formula; system; method; remark; lower bound on log10 of the ratio of uptake rates, Ru(0001) to Al2O3, at 150 °C; lower bound on log10 of the ratio of uptake rates, Ru(0001) to Al2O3, at 250 °C; lower bound on log10 of the ratio of uptake rates, Ru(0001) to Al2O3, at 350 °C; upper limit of log10(R_Ru(0001)/R_Al2O3) for uptake at 150 °C; upper limit of log10(R_Ru(0001)/R_Al2O3) for uptake at 250 °C; upper limit of log10(R_Ru(0001)/R_Al2O3) for uptake at 350 °C
bare Ru(0001) surface relative to amorphous Al2O3 with 7.2 OH nm⁻²; "initial uptake of tricarbonyl(trimethylenemethane)ruthenium after the inhibitor butanal (100 Pa; a layer with a one-molecule gap in each cell wherever it stays), precursor gas at 10 Pa"; transition-state theory on rev-vdW-DF2//r2SCAN+rVV10 (no better than guessing on published processes); "this method missed its lab check on sticking probabilities; first steps on ideal surfaces, not a film's selectivity; one patch of a glass that a learned potential made; the limits are for a further step that takes 1 s or no time; the slab has a lower form; this approach missed its lab check on selectivity; uptake on Al2O3 is rough; uptake on Ru(0001) is rough"; 5.6; 4.9; 4.4; 9.3; 8.0; 7.9